Simulation summary

formula  symmetry  theory  result
Sc3Zr3NiTe2  P-62m  DFT-r2SCAN  density of states at the Fermi level 0.80 per eV per atom
α-O₇P₂Sn₂  -  DFT-r2SCAN  effective mass of electrons 0.86 m_e